Calculations on the reaction MoO2Br2* + SiH3* → MoO2Br* + SiH3Br* on Si-terminated Mo5Si3(110) with optB88-vdW//rev-vdW-DF2 (remark: this method puts whole depositions too far uphill) yield a reaction energy E_rxn, non-interacting separate adsorbates of 0.28 eV.
With DFT (LDA), we obtain for polar orthorhombic (Pca21) HfO2 with Ba on 3.12% of the cation sites and Mo on 3.12% of the cation sites (fully relaxed, one Hf30BaMoO64 SQS, uniform switching through the tetragonal P4_2/nmc structure) (remark: not checked against measurements) a polarization switching barrier of 55.1 meV per formula unit, a relative energy of the reversed state (initial state = 0, dopants not redistributed) of -12.6 meV per formula unit and a half the switched polarization along c of 55.9 μC/cm2.
With rev-vdW-DF2, we obtain for the bond-breaking step N2O* → N2* + oxygen adatom on ruthenium (0001) with a preadsorbed PF3 density of 2.9 nm⁻² (1.02 nm² of surface per periodic cell) (remark: this method missed its lab check on clean surfaces' barriers) a reaction barrier measured from the adsorbed reactant of 0.10 eV, a transition-state energy relative to the separately adsorbed products of 2.97 eV, a transition-state energy relative to the gas-phase reactant of -1.08 eV and a ΔΔE_TS (covered − clean, each vs. gas phase) of 0.13 eV.
Calculations on the etch step *AlF + *N + HF(g) + HF(g) → *AlF-F + *N-H + HF(g) (HF splitting its H-F bond over AlF and N, with a second HF as the proton's relay) on AlN(0001), with three F for every four top Al atoms (starting coordination of one N at the site: 4 Al at 1.91, 1.93, 1.94, 1.95 Å, A_cell = 1.00 nm²) with r2SCAN+rVV10 (remark: other bonds change too; the polar slab has an unscreened field) yield a Δμ per cell along the outward normal (final minus initial surface, any gaseous product removed) of 0.22 e Å.
Calculations on gold incorporated on the aluminum sublattice (AuAl) in monoclinic GaAl7N8 [Cm] (alloy with ordered site occupancy, 2a crystallographic site with 4 adjacent nitrogen atoms, 1.90 Å away on average) with r2SCAN with HSE06 band edges (remark: spin-orbit coupling matters here, and is left out; less sure for a partly filled d or f shell; a charge may not be stable; the host's gap may be too narrow) yield a charge-state transition level (2+/+) referenced to the VBM of 0.21 eV and a charge-state transition level (2+/+) under the CBM of 5.02 eV.
With LAK on r2SCAN geometries, we obtain for a Ga atom (bonded to 4 O; 2.33 Å from the defect) at interstitial H (charge +1; as a hydroxyl; nearest metals Ga at 2.3 Å, Zn at 2.5 Å, Ga at 2.7 Å, In at 2.7 Å and Ga at 3.0 Å) in amorphous In-Ga-Zn oxide (In:Ga:Zn = 3:2:1) (remark: such values missed their lab check; a learned potential made the glass) a ⁷¹Ga QCC (C_Q) of -16.3 MHz.
With DD-PBE0 on HSE06 geometries, we obtain for the calcium–zirconium complex (CaGa–ZrGa) in β-Ga2O3 (q = +1, S = 1/2, 6-fold and 6-fold coordinated Ga sites with mean O–Ga distances of 2.00 and 2.00 Å, approximate C1 symmetry) a summed spin population Σρ(Ca) of 0.00 electrons, a summed spin population Σρ(Ga) of -0.01 electrons, a summed spin population Σρ(O) of 1.02 electrons and a summed spin population Σρ(Zr) of 0.00 electrons.
With RPBE//r2SCAN+rVV10, we obtain for S adsorbed on clean Si(100)-p(2×2) with tilted dimers, 10.2 atoms/nm² (simulation cell with a 1.18 nm² cross-section parallel to the surface) (remark: a rebuilt layer, which a real surface needn't reach; r2SCAN+rVV10 missed its lab check on level shifts) a vacuum potential energy step change from the unmodified surface, relative to the deep-slab potential of 0.69 eV.
With r2SCAN on r2SCAN+rVV10 geometries, we obtain for one Kr atom in amorphous ZrSiO4 network (at one cell's bottleneck, in a ring of 3 Zr, 2 Si and 5 O atoms, centred 2.14 Å from the nearest atom of the undisturbed glass, closest contact Kr to O 2.56 Å) (remark: not checked against measurements; a learned potential made the glass; bonds of the glass change) an energy barrier for permeation from the gas phase to the highest saddle point on the most favourable path through the glass of 3.57 eV and an energy barrier for diffusion along the easiest path through the glass (highest point minus lowest-energy site) of 2.65 eV.
With DFT (r2SCAN), we obtain for selenium replacing germanium at the Shockley partial of 30° character in cubic Ge [Fd-3m] (Burgers vector 1/6⟨112⟩, line along ⟨110⟩, glide plane (111), core structure: glide set, with its core atoms paired along the line, one defect per 16.1 Å of line) a shortest interatomic distance to Se at the core in charge state 0 of 2.48 Å, a Löwdin Q(Se), core site, charge state 0 of -0.04 e, a distance r from the core center, most stable site, charge state 0 of 1.0 Å and an excess Voronoi volume of its most stable site in the clean dislocation core, for charge state 0 of 2.3 %.
Calculations on O2* dissociation to 2 O* on Si-terminated tetragonal WSi2(112) in the presence of preadsorbed oxygen (12.9 atoms/nm²) (1.24 nm² of surface per periodic cell) with rev-vdW-DF2 (remark: this method missed its lab check on clean surfaces' barriers; the surface itself rearranges; the layer rearranges into a higher form than its reference, and a lower one may exist; may include a further rebuilding of the surface) yield a transition-state energy relative to the separately adsorbed products of 4.62 eV.
Calculations on near-interfacial nitrogen vacancy in the Si3N4/Si(111) system (within a-Si3N4, 1.2 Å beyond interface 1, first shell of 3 Si) with HISS (remark: one site in one model; the defect moves or rebonds away from this site; the same calculation in HSE06 missed its lab check) yield a defect level (+1/-1) above EV of silicon of 1.13 eV.